Relaxed structures from a DFT study of a Ga dangling bond (backed by three N) near the interface of HfO2 on GaN(0001)

They can include metastable forms and reference structures, such as a clean host or a free molecule. Learned potentials proposed many of the starting structures, and made any amorphous part.

A reaction's end (Ga75H5Hf36N75O74, net moment 1 μB), relaxed in r2SCAN under constraints:
265
Lattice="11.4785 0 0 -0.4415 11.47 0 0.3635 -0.1144 23.3649" pbc="T T T"
N 6.721 0.422 0.078
N 8.946 2.604 0.071
N 5.776 3.383 0.07
N 2.563 3.978 0.108
N 10.977 4.728 0.136
N 4.889 6.383 0.118
N 1.836 7.027 0.126
N 10.253 7.874 0.098
N 0.999 10.256 0.104
N 0.572 1.595 0.169
N 7 8.637 0.204
N 4.164 9.348 0.207
N 8.009 5.641 0.267
N 9.33 10.929 0.317
N 3.669 0.982 0.357
Ga 4.366 4.572 0.713
Ga 0.559 8.432 0.692
Ga 8.819 9.079 0.711
Ga 8.485 0.849 0.776
Ga 10.731 2.917 0.802
Ga 7.547 3.793 0.77
Ga 1.259 5.269 0.788
Ga 9.836 6.11 0.817
Ga 5.84 10.081 0.833
Ga 2.799 10.599 0.756
Ga 5.393 1.631 0.859
Ga 2.246 2.205 0.888
Ga 6.631 6.861 0.941
Ga 3.547 7.608 0.88
Ga -0.335 11.39 0.973
N 8.468 0.77 2.745
N 7.573 3.824 2.745
N 4.441 4.582 2.713
N 0.512 8.4 2.7
N 8.881 9.143 2.717
N 5.378 1.549 2.793
N 2.267 2.265 2.824
N 10.676 3.012 2.776
N 1.354 5.327 2.755
N 9.776 6.109 2.774
N 6.663 6.863 2.845
N 3.574 7.628 2.811
N 5.824 9.982 2.791
N 2.728 10.675 2.751
N -0.376 11.423 2.872
Ga 6.71 0.281 3.416
Ga 3.608 0.986 3.396
Ga 0.502 1.756 3.45
Ga 8.901 2.545 3.396
Ga 5.794 3.344 3.383
Ga 2.692 4.068 3.393
Ga 11.082 4.81 3.403
Ga 8.02 5.597 3.421
Ga 4.884 6.342 3.419
Ga 1.793 7.113 3.393
Ga 10.223 7.903 3.373
Ga 7.13 8.674 3.402
Ga 4.055 9.425 3.394
Ga 0.98 10.146 3.415
Ga 9.308 10.919 3.401
N 3.599 1 5.349
N 5.801 3.323 5.339
N 6.699 0.251 5.361
N 0.495 1.773 5.391
N 8.898 2.542 5.362
N 2.702 4.077 5.355
N 11.087 4.832 5.371
N 8.011 5.607 5.375
N 4.906 6.366 5.367
N 1.807 7.124 5.361
N 10.212 7.898 5.351
N 7.13 8.66 5.363
N 4.043 9.414 5.355
N 0.95 10.167 5.373
N 9.323 10.937 5.36
Ga 11.536 -0.021 5.985
Ga 8.46 0.754 5.997
Ga 5.368 1.525 5.957
Ga 2.273 2.281 5.971
Ga 10.658 3.055 6.021
Ga 7.571 3.818 5.982
Ga 4.471 4.585 5.982
Ga 1.373 5.343 6.002
Ga 9.777 6.12 6.008
Ga 6.673 6.882 5.997
Ga 3.576 7.639 5.992
Ga 0.488 8.392 6.015
Ga 8.889 9.161 6.016
Ga 5.804 9.932 5.989
Ga 2.719 10.685 5.985
N 11.537 0.001 7.94
N 5.377 1.511 7.897
N 2.275 2.286 7.918
N 7.579 3.818 7.933
N 4.483 4.588 7.926
N 5.795 9.924 7.942
N 2.709 10.689 7.934
N 8.462 0.747 7.95
N 10.67 3.065 7.994
N 1.376 5.348 7.972
N 9.771 6.124 7.981
N 6.666 6.889 7.962
N 3.569 7.639 7.958
N 0.474 8.396 7.981
N 8.885 9.174 7.985
Ga 3.611 1.014 8.523
Ga 5.802 3.292 8.521
Ga 2.725 4.063 8.542
Ga 6.686 0.233 8.563
Ga 0.53 1.77 8.588
Ga 8.89 2.531 8.566
Ga 11.092 4.862 8.633
Ga 7.992 5.611 8.577
Ga 4.896 6.369 8.593
Ga 1.81 7.134 8.608
Ga 7.113 8.673 8.619
Ga 4.033 9.423 8.584
Ga 0.935 10.197 8.56
Ga 9.35 10.96 8.612
Ga 10.186 7.901 8.655
N 3.632 1.02 10.444
N 5.809 3.274 10.445
N 6.695 0.217 10.505
N 8.894 2.521 10.529
N 2.762 4.053 10.479
N 7.965 5.607 10.524
N 4.015 9.429 10.541
N 0.926 10.21 10.497
N 0.562 1.784 10.565
N 11.1 4.88 10.645
N 4.868 6.372 10.562
N 1.781 7.133 10.593
N 7.098 8.688 10.587
N 9.373 10.982 10.579
N 10.158 7.916 10.652
Ga 8.429 0.725 11.141
Ga 5.387 1.509 11.128
Ga 2.371 2.284 11.126
Ga 10.671 3.051 11.076
Ga 7.54 3.801 11.05
Ga 4.524 4.541 11.128
Ga 1.466 5.29 11.142
Ga 0.464 8.468 11.142
Ga 2.699 10.736 11.081
Ga 11.583 0.003 11.244
Ga 6.653 6.899 11.158
Ga 3.552 7.67 11.191
Ga 8.834 9.227 11.244
Ga 5.751 9.96 11.241
Ga 9.686 6.121 11.296
O 5.351 1.279 12.919
O 10.617 2.822 12.928
O 7.508 3.685 12.91
O 4.819 4.234 12.947
O 2.071 5.267 12.947
O 2.49 11.03 12.864
O 8.252 0.75 13.038
O 2.506 2.393 13.011
O 6.406 6.896 12.998
O 0.603 8.632 13.015
O 0.282 0.048 13.129
O 9.227 6.134 13.067
O 3.363 7.872 13.075
O 8.615 9.691 13.073
O 5.654 9.9 13.094
H 9.449 10.071 13.391
Hf 8.835 2.512 13.921
Hf 1.518 7.034 13.901
Hf 0.706 1.91 13.979
H 8.869 7.957 14.034
Hf 6.485 5.096 14.106
Hf 3.966 0.804 14.167
Hf 5.092 7.999 14.204
Hf 3.363 4.331 14.342
Hf 1.268 10.184 14.368
Hf 6.976 10.946 14.454
O 4.713 6.023 14.627
O 11.426 5.984 14.68
Hf 9.428 6.217 15.04
O 6.708 8.969 15.032
O 1.908 0.78 15.136
O 8.899 4.155 15.058
O 3.149 10.424 15.148
O 1.501 3.39 15.185
O 10.49 1.828 15.344
O 4.003 2.502 15.443
O 2.414 5.903 15.419
O 5.682 0.35 15.493
O 1.466 8.278 15.486
O 7.855 1.789 15.598
O 7.422 6.341 15.618
O 6.035 4.08 15.775
O 11.322 10.152 15.791
O 8.545 10.669 15.823
O 4.271 8.353 16.155
Hf 0.689 4.917 16.315
O 9.702 7.913 16.36
Hf 10.693 0.166 16.668
Hf 6.053 2.191 16.683
Hf 7.802 8.795 16.674
Hf 4.268 10.382 16.843
Hf 9.322 3.12 16.904
O 9.989 5.242 16.855
Hf 2.53 2.185 17.026
Hf 2.963 7.095 17.029
Hf 0.003 8.589 17.21
O 6.268 10.121 17.201
O 2.431 4.327 17.343
O 4.637 5.825 17.312
Hf 6.662 5.453 17.437
O 0.85 1.172 17.535
O 0.724 6.562 17.507
O 7.518 3.458 17.631
O 11.384 3.554 17.565
O 3.575 0.492 17.669
O 2.039 8.867 17.896
O 9.789 1.418 18.033
O 6.859 7.489 17.951
O 4.429 2.8 18.102
O 10.647 10.213 18.196
O 6.131 0.898 18.337
O 8.227 9.54 18.679
Hf 3.819 4.686 18.801
Hf 10.409 5.638 18.842
O 8.435 5.816 18.804
O 4.423 9.869 18.86
O 3.068 6.69 19.092
O 10.495 7.662 19.14
Hf 11.53 2.256 19.172
Hf 6.408 10.551 19.188
O 2.114 2.737 19.314
O 5.854 4.848 19.265
Hf 4.345 1.11 19.606
O 10.082 3.733 19.61
Hf 7.919 7.574 19.737
Hf 2.864 8.934 19.722
Hf 9.662 10.467 19.953
O 11.413 0.563 20.305
O 2.355 10.735 20.346
O 8.379 0.163 20.434
O 6.449 8.915 20.455
O 5.555 2.49 20.686
O 1.333 5.126 20.747
O 5.729 0.05 20.752
O 1.369 7.91 20.857
O 3.885 4.676 20.957
O 9.052 8.737 21.013
O 10.043 5.908 21.065
O 4.012 7.919 21.12
Hf 6.147 4.395 21.167
O 6.891 6.447 21.188
O 11.179 9.864 21.246
O 2.961 1.495 21.318
O 11.657 2.847 21.279
O 7.935 3.418 21.258
Hf 10.858 7.827 21.298
Hf 2.123 3.34 21.433
Hf 2.64 6.43 21.405
Hf 7.106 1.337 21.494
Hf 1.446 -0.048 21.607
Hf 9.987 3.934 21.648
Hf 5.778 8.017 22.069
H 8.27 5.762 22.64
H 3.984 0.973 22.703
H 9.794 10.819 22.67

A reaction's end (Ga75H5Hf36N75O74, net moment 1 μB), relaxed in r2SCAN:
265
Lattice="11.4785 0 0 -0.4415 11.47 0 0.3635 -0.1144 23.3649" pbc="T T T"
N 6.721 0.43 0.072
N 8.95 2.61 0.057
N 5.78 3.388 0.06
N 2.564 3.984 0.1
N 10.98 4.731 0.123
N 4.893 6.386 0.102
N 1.834 7.031 0.124
N 10.253 7.882 0.091
N 1 10.261 0.097
N 0.577 1.597 0.158
N 7.002 8.644 0.193
N 4.167 9.353 0.198
N 8.014 5.645 0.255
N 9.331 10.936 0.313
N 3.674 0.986 0.356
Ga 4.371 4.576 0.715
Ga 0.56 8.438 0.698
Ga 8.817 9.088 0.718
Ga 8.486 0.855 0.776
Ga 10.734 2.919 0.803
Ga 7.55 3.797 0.771
Ga 1.26 5.27 0.793
Ga 9.838 6.114 0.816
Ga 5.843 10.088 0.834
Ga 2.803 10.603 0.759
Ga 5.397 1.637 0.865
Ga 2.25 2.207 0.889
Ga 6.635 6.867 0.935
Ga 3.553 7.611 0.881
Ga -0.335 11.396 0.974
N 8.473 0.774 2.741
N 7.579 3.825 2.74
N 4.447 4.583 2.709
N 0.518 8.403 2.697
N 8.885 9.146 2.715
N 2.735 10.677 2.748
N 5.384 1.553 2.795
N 2.273 2.267 2.821
N 10.681 3.012 2.772
N 1.36 5.326 2.751
N 9.782 6.111 2.768
N 6.668 6.866 2.838
N 3.582 7.629 2.806
N 5.829 9.986 2.788
N -0.371 11.426 2.87
Ga 6.716 0.284 3.421
Ga 3.615 0.989 3.402
Ga 8.906 2.547 3.402
Ga 5.802 3.346 3.391
Ga 2.7 4.069 3.398
Ga 11.088 4.81 3.404
Ga 8.024 5.597 3.42
Ga 4.892 6.343 3.423
Ga 1.801 7.113 3.392
Ga 10.229 7.905 3.374
Ga 7.134 8.676 3.406
Ga 4.061 9.428 3.398
Ga 0.987 10.151 3.416
Ga 9.313 10.924 3.404
Ga 0.508 1.759 3.455
N 5.812 3.323 5.348
N 10.222 7.897 5.349
N 6.707 0.251 5.366
N 3.61 1.001 5.354
N 0.504 1.773 5.396
N 8.905 2.542 5.368
N 2.712 4.075 5.358
N 11.098 4.826 5.368
N 8.018 5.603 5.373
N 4.917 6.363 5.371
N 1.822 7.12 5.356
N 7.136 8.658 5.367
N 4.052 9.415 5.357
N 0.962 10.172 5.371
N 9.331 10.94 5.363
Ga 11.545 -0.021 5.988
Ga 8.466 0.755 6.005
Ga 5.378 1.526 5.968
Ga 2.283 2.28 5.98
Ga 10.665 3.053 6.03
Ga 7.58 3.819 5.997
Ga 4.48 4.583 5.991
Ga 1.382 5.341 6.005
Ga 9.785 6.112 5.999
Ga 6.685 6.878 6.004
Ga 3.589 7.638 5.995
Ga 0.506 8.393 6.001
Ga 8.897 9.162 6.013
Ga 5.812 9.934 5.994
Ga 2.73 10.687 5.992
N 11.547 -0.001 7.949
N 5.39 1.511 7.914
N 2.285 2.282 7.93
N 4.492 4.584 7.939
N 5.804 9.928 7.95
N 2.724 10.691 7.945
N 8.467 0.745 7.966
N 10.675 3.057 8.011
N 7.591 3.819 7.957
N 1.384 5.344 7.979
N 9.781 6.109 7.969
N 6.681 6.881 7.976
N 3.588 7.638 7.963
N 0.504 8.397 7.963
N 8.895 9.172 7.99
Ga 3.625 1.015 8.538
Ga 5.813 3.291 8.54
Ga 2.732 4.061 8.55
Ga 6.693 0.232 8.584
Ga 0.54 1.767 8.597
Ga 8.896 2.524 8.588
Ga 11.098 4.857 8.643
Ga 8.014 5.611 8.598
Ga 4.908 6.364 8.6
Ga 1.829 7.13 8.604
Ga 10.221 7.885 8.599
Ga 7.114 8.669 8.611
Ga 4.046 9.421 8.595
Ga 0.95 10.194 8.559
Ga 9.361 10.962 8.607
N 6.701 0.215 10.537
N 3.649 1.022 10.468
N 5.824 3.274 10.473
N 2.767 4.049 10.493
N 0.944 10.207 10.501
N 0.571 1.776 10.584
N 8.893 2.497 10.569
N 8.001 5.614 10.571
N 4.884 6.368 10.578
N 1.806 7.127 10.599
N 10.214 7.894 10.569
N 7.108 8.691 10.598
N 4.037 9.429 10.559
N 9.384 10.972 10.607
N 11.1 4.875 10.679
Ga 2.377 2.282 11.136
Ga 10.676 3.041 11.084
Ga 7.557 3.804 11.066
Ga 4.527 4.539 11.132
Ga 1.469 5.289 11.146
Ga 0.491 8.458 11.124
Ga 8.892 9.187 11.078
Ga 2.714 10.733 11.084
Ga 8.431 0.697 11.18
Ga 5.398 1.511 11.164
Ga 6.662 6.898 11.165
Ga 3.568 7.67 11.2
Ga 11.603 -0.005 11.256
Ga 9.724 6.155 11.316
Ga 5.762 9.966 11.283
O 10.593 2.793 12.937
O 7.54 3.727 12.945
O 2.489 11.037 12.869
O 5.373 1.291 12.971
O 2.509 2.382 13.038
O 4.8 4.217 12.965
O 2.075 5.259 12.958
O 6.409 6.915 13.012
O 0.576 8.635 13.016
O 8.987 9.086 13.042
O 0.287 0.039 13.144
O 8.311 0.595 13.11
O 9.284 6.564 13.111
O 3.354 7.891 13.091
O 5.642 9.937 13.144
H 9.111 8.05 13.166
H 9.772 9.527 13.408
Hf 8.812 2.464 13.913
Hf 1.51 7.031 13.886
Hf 0.688 1.91 13.988
Hf 6.4 5.107 14.107
Hf 3.923 0.836 14.168
Hf 5.106 8.052 14.196
Hf 3.326 4.331 14.35
Hf 1.258 10.186 14.36
O 4.678 6.052 14.622
Hf 6.875 11.075 14.647
O 11.422 5.949 14.683
O 6.774 8.997 15.011
O 9.01 4.101 15.057
Hf 9.433 6.172 15.084
O 1.863 0.778 15.159
O 1.478 3.393 15.197
O 3.114 10.447 15.164
O 10.462 1.81 15.357
O 2.396 5.903 15.427
O 7.763 1.719 15.539
O 3.964 2.526 15.47
O 1.465 8.267 15.48
O 5.574 0.405 15.554
O 7.435 6.299 15.585
O 6.019 4.094 15.79
O 11.301 10.121 15.777
O 8.552 10.705 15.852
O 4.287 8.383 16.137
O 9.68 7.917 16.241
Hf 0.692 4.926 16.336
Hf 10.729 0.166 16.673
Hf 6.001 2.226 16.718
Hf 7.819 8.845 16.675
Hf 9.363 3.112 16.919
O 9.989 5.242 16.897
Hf 4.207 10.401 16.867
Hf 2.978 7.121 16.999
Hf 2.507 2.209 17.063
O 6.248 10.192 17.141
Hf 0.003 8.581 17.205
O 4.65 5.854 17.306
O 2.426 4.35 17.366
Hf 6.673 5.46 17.442
O 0.708 6.58 17.52
O 0.852 1.15 17.564
O 7.536 3.457 17.599
O 11.402 3.522 17.55
O 3.556 0.516 17.709
O 6.88 7.509 17.915
O 2.037 8.901 17.869
O 9.79 1.406 18.037
O 4.422 2.832 18.113
O 10.64 10.198 18.193
O 6.12 0.928 18.357
O 8.201 9.581 18.669
Hf 3.823 4.737 18.808
O 8.42 5.823 18.821
O 4.43 9.836 18.849
Hf 10.397 5.656 18.879
O 3.07 6.729 19.06
O 10.447 7.683 19.114
Hf 11.527 2.252 19.19
Hf 6.386 10.58 19.176
O 2.117 2.707 19.307
O 5.86 4.859 19.26
Hf 4.322 1.153 19.635
O 10.079 3.732 19.603
Hf 7.903 7.599 19.729
Hf 2.853 8.933 19.716
Hf 9.649 10.484 19.951
O 11.399 0.57 20.319
O 8.362 0.174 20.432
O 6.435 8.93 20.444
O 2.359 10.732 20.357
O 5.711 0.065 20.747
O 5.543 2.514 20.696
O 1.363 5.121 20.707
O 1.351 7.899 20.838
O 3.895 4.703 20.957
O 9.04 8.754 21.003
O 10.064 5.913 21.06
O 3.998 7.922 21.116
Hf 6.148 4.419 21.18
O 6.891 6.467 21.177
O 11.175 9.872 21.236
O 2.957 1.505 21.324
O 11.66 2.862 21.275
O 7.931 3.431 21.251
Hf 10.845 7.847 21.31
Hf 2.126 3.353 21.445
Hf 2.634 6.442 21.423
Hf 7.095 1.351 21.498
Hf 1.449 -0.048 21.62
Hf 9.984 3.93 21.658
Hf 5.772 8.035 22.071
H 8.274 5.77 22.629
H 3.995 0.974 22.703
H 9.792 10.827 22.666

A reaction's end (Ga75H5Hf36N75O74, net moment 1 μB), relaxed in r2SCAN:
265
Lattice="11.4785 0 0 -0.4415 11.47 0 0.3635 -0.1144 23.3649" pbc="T T T"
N 6.714 0.414 0.073
N 8.944 2.599 0.075
N 5.765 3.375 0.076
N 2.557 3.97 0.105
N 10.975 4.724 0.134
N 4.886 6.372 0.12
N 1.83 7.017 0.124
N 10.248 7.866 0.088
N 0.991 10.248 0.101
N 0.561 1.588 0.172
N 6.995 8.628 0.206
N 4.159 9.339 0.207
N 8.006 5.631 0.265
N 9.324 10.921 0.311
N 3.665 0.971 0.369
Ga 4.358 4.563 0.718
Ga 0.553 8.422 0.689
Ga 8.814 9.071 0.707
Ga 8.479 0.842 0.772
Ga 10.728 2.914 0.806
Ga 7.538 3.784 0.771
Ga 1.255 5.26 0.789
Ga 9.833 6.104 0.816
Ga 5.834 10.073 0.833
Ga 2.792 10.59 0.758
Ga 5.388 1.623 0.862
Ga 2.239 2.197 0.886
Ga 6.628 6.852 0.943
Ga 3.542 7.599 0.88
Ga -0.343 11.384 0.974
N 8.463 0.764 2.742
N 7.568 3.818 2.746
N 4.434 4.575 2.716
N 0.507 8.393 2.698
N 8.877 9.137 2.714
N 5.374 1.543 2.796
N 2.26 2.259 2.824
N 10.671 3.008 2.78
N 1.349 5.32 2.756
N 9.771 6.104 2.773
N 6.658 6.856 2.847
N 3.568 7.621 2.81
N 5.819 9.977 2.79
N 2.721 10.667 2.753
N -0.382 11.416 2.873
Ga 6.706 0.275 3.417
Ga 3.602 0.98 3.396
Ga 8.896 2.539 3.397
Ga 5.789 3.338 3.386
Ga 2.686 4.062 3.396
Ga 11.078 4.806 3.405
Ga 8.016 5.591 3.422
Ga 4.878 6.336 3.421
Ga 1.788 7.107 3.394
Ga 10.218 7.898 3.374
Ga 7.126 8.668 3.402
Ga 4.049 9.418 3.394
Ga 0.973 10.139 3.416
Ga 9.302 10.914 3.401
Ga 0.496 1.751 3.452
N 3.593 0.996 5.349
N 5.796 3.32 5.343
N 6.694 0.247 5.361
N 0.489 1.769 5.395
N 8.893 2.538 5.364
N 2.694 4.073 5.358
N 11.083 4.83 5.372
N 8.008 5.603 5.376
N 4.9 6.362 5.368
N 1.802 7.118 5.362
N 10.207 7.894 5.351
N 7.124 8.655 5.362
N 4.037 9.409 5.354
N 0.943 10.163 5.374
N 9.317 10.933 5.359
Ga 11.528 -0.026 5.987
Ga 8.454 0.75 5.998
Ga 5.363 1.52 5.958
Ga 2.268 2.277 5.973
Ga 10.653 3.055 6.022
Ga 7.566 3.816 5.985
Ga 4.463 4.581 5.983
Ga 1.367 5.339 6.01
Ga 9.774 6.117 6.012
Ga 6.668 6.877 5.997
Ga 3.57 7.634 5.995
Ga 0.484 8.387 6.016
Ga 8.883 9.158 6.015
Ga 5.798 9.928 5.987
Ga 2.713 10.681 5.985
N 11.528 -0.003 7.945
N 5.372 1.508 7.899
N 2.271 2.284 7.919
N 7.575 3.82 7.937
N 4.474 4.585 7.926
N 5.787 9.924 7.937
N 2.704 10.686 7.933
N 8.456 0.745 7.952
N 10.666 3.071 7.996
N 1.37 5.344 7.982
N 9.769 6.124 7.986
N 6.661 6.883 7.96
N 3.564 7.635 7.961
N 0.472 8.391 7.982
N 8.878 9.172 7.983
Ga 3.605 1.01 8.524
Ga 5.794 3.291 8.518
Ga 6.68 0.23 8.567
Ga 0.523 1.771 8.583
Ga 8.887 2.53 8.562
Ga 2.72 4.059 8.551
Ga 7.992 5.614 8.583
Ga 4.891 6.364 8.595
Ga 1.805 7.13 8.617
Ga 7.102 8.669 8.613
Ga 4.029 9.42 8.585
Ga 0.932 10.191 8.558
Ga 9.339 10.954 8.615
Ga 11.086 4.866 8.653
Ga 10.183 7.903 8.658
N 3.625 1.014 10.446
N 5.802 3.275 10.441
N 6.692 0.215 10.511
N 8.894 2.524 10.521
N 2.76 4.046 10.489
N 7.972 5.615 10.536
N 4.012 9.426 10.54
N 0.924 10.206 10.495
N 0.552 1.786 10.556
N 4.863 6.367 10.564
N 1.778 7.128 10.605
N 10.157 7.932 10.645
N 7.085 8.686 10.567
N 9.357 10.981 10.592
N 11.092 4.89 10.681
Ga 7.537 3.804 11.028
Ga 8.423 0.738 11.145
Ga 5.382 1.51 11.12
Ga 2.36 2.274 11.129
Ga 10.666 3.051 11.084
Ga 4.523 4.54 11.142
Ga 2.696 10.73 11.083
Ga 11.57 0.001 11.21
Ga 1.473 5.284 11.166
Ga 6.645 6.903 11.153
Ga 3.551 7.668 11.193
Ga 0.46 8.469 11.155
Ga 8.825 9.232 11.248
Ga 9.678 6.157 11.329
Ga 5.748 9.955 11.25
O 5.357 1.306 12.913
O 10.62 2.806 12.936
O 7.535 3.709 12.88
O 2.516 11.001 12.873
O 8.291 0.764 13.044
O 2.494 2.363 13.011
O 4.86 4.257 12.959
O 2.126 5.255 12.965
O 6.419 6.919 12.997
O 0.626 8.619 13.025
O 0.371 0.061 13.086
O 9.208 6.39 13.098
O 3.37 7.866 13.077
O 8.486 9.578 13.071
O 5.612 9.914 13.106
H 8.232 8.719 13.438
Hf 8.832 2.551 13.946
Hf 1.534 7.014 13.897
Hf 0.729 1.96 14.024
Hf 6.559 5.119 14.115
Hf 3.98 0.798 14.153
Hf 5.092 8.021 14.208
H 10.804 0.104 14.308
Hf 3.456 4.364 14.392
Hf 1.3 10.157 14.389
Hf 7.023 10.942 14.434
O 4.749 6.052 14.639
O 11.434 5.941 14.653
O 8.73 4.256 15.02
Hf 9.443 6.237 15.049
O 6.77 8.957 14.996
O 1.905 0.777 15.14
O 1.557 3.396 15.211
O 3.162 10.433 15.168
O 10.48 2.116 15.435
O 4.031 2.483 15.449
O 2.435 5.906 15.436
O 5.708 0.348 15.473
O 1.505 8.26 15.484
O 7.865 1.813 15.602
O 7.429 6.428 15.647
O 5.995 4.103 15.748
O -0.081 10.144 15.854
O 8.531 10.685 15.866
O 4.293 8.38 16.158
Hf 0.707 4.919 16.319
O 9.695 7.949 16.258
Hf 10.689 0.194 16.576
Hf 6.039 2.195 16.668
Hf 7.778 8.761 16.692
O 10.003 5.224 16.805
Hf 9.311 3.152 16.937
Hf 4.291 10.422 16.852
Hf 2.547 2.187 17.032
Hf 2.965 7.136 17.02
Hf -0.01 8.594 17.24
O 6.277 10.094 17.197
O 4.626 5.832 17.305
O 2.438 4.311 17.36
Hf 6.645 5.457 17.431
O 0.823 1.249 17.5
O 0.725 6.567 17.488
O 7.47 3.458 17.616
O 3.549 0.485 17.682
O 11.404 3.704 17.728
O 1.999 8.871 17.913
O 9.804 1.457 18.011
O 6.833 7.477 17.987
O 4.447 2.812 18.096
O 10.605 10.253 18.168
O 6.076 0.847 18.293
O 8.217 9.506 18.688
Hf 3.817 4.707 18.802
Hf 10.444 5.58 18.847
O 8.465 5.806 18.761
O 4.422 9.818 18.844
O 3.074 6.71 19.081
O 10.498 7.645 19.109
Hf 11.514 2.245 19.176
Hf 6.392 10.524 19.191
O 2.17 2.654 19.325
O 5.856 4.867 19.267
Hf 4.306 1.138 19.602
O 10.007 3.684 19.639
Hf 7.927 7.544 19.74
Hf 2.858 8.931 19.725
Hf 9.651 10.461 19.939
O 11.389 0.565 20.327
O 2.346 10.737 20.334
O 8.358 0.155 20.414
O 6.45 8.9 20.466
O 5.705 0.048 20.732
O 5.541 2.49 20.672
O 1.367 5.104 20.669
O 1.362 7.891 20.858
O 3.896 4.677 20.965
O 10.061 5.887 21.041
O 9.053 8.722 21.006
O 4.003 7.906 21.129
Hf 6.134 4.393 21.171
O 6.902 6.432 21.197
O 11.182 9.849 21.215
O 11.665 2.867 21.271
O 7.91 3.399 21.276
Hf 10.853 7.817 21.288
O 2.955 1.474 21.361
Hf 2.135 3.328 21.422
Hf 2.634 6.422 21.402
Hf 7.084 1.322 21.483
Hf 1.437 -0.058 21.608
Hf 9.966 3.912 21.657
Hf 5.774 8.005 22.073
H 8.256 5.756 22.639
H 3.975 0.961 22.715
H 9.788 10.814 22.664
